Simulation summary

At the TASK level, an O vacancy near the interface of amorphous La2O3 on amorphous SiO2 (4.6 Å into the amorphous SiO2 from interface 2, at a site bonded to 2 Si) (remark: one site in one model; one charge is only metastable; includes a wider rearrangement of the stack; not converged with the cell's size; the same calculation in HSE06 missed its lab check) shows a (+1/0) charge transition level above the VBM of amorphous La2O3 of -0.77 eV.